{"compound": "LaB2O4Cl", "space_group": "P-1", "method": "PBEsol", "ΔEf [eV/atom]": -2.80}
{"compound": "γ-Nb4N3", "method": "PET-OMAD-S (machine-learned potential)", "mean atomic volume [Å³/atom]": 11.7}
{"compound": "(11-20) rhombohedral BAlP2 surface", "space_group": "R3m, rhombohedral", "system": "8.8 Å film", "method": "MACE-MPA-0 (machine-learned potential)", "surface energy γ [J m-2]": 0.39}
{"compound": "Zn3SSe2", "space_group": "P3m1", "system": "As substituting for S, 1 in 4", "method": "PBE", "calculated widest gap in the density of states around EF [eV]": 1.326, "calculated E_gap (HOMO-LUMO) [eV]": 0.000}